Simulation summary

PET-OMAD-S (machine-learned potential) run on CsHSe (P21/m) finished: volume = 32.3 Å³/atom
optPBE-vdW run on AgPdY2 (P4/mmm), +2% equibiaxial strain in (110) finished: volume = 23.4 Å³/atom
r²SCAN50 run on zinc gallium telluride (P-42m) finished: volume = 29.8 Å³/atom
DFT-PBEsol run on ZnTiLaGe2 (I-4m2) finished: volume = 19.6 Å³/atom
SevenNet-l3i5 (machine-learned potential) run on BiLaSr2O6 (R-3) finished: volume = 16.7 Å³/atom
vdW-DF3-opt2 run on TaLaN2O (Pmc2_1) finished: volume = 13.3 Å³/atom
PET-MAD-S 1.6 (machine-learned potential) run on HgCdS2 (C2), -1.2% equibiaxial strain in (010) finished: volume = 22.5 Å³/atom
WC run on SnHgS (P2_1/m) finished: volume = 24.7 Å³/atom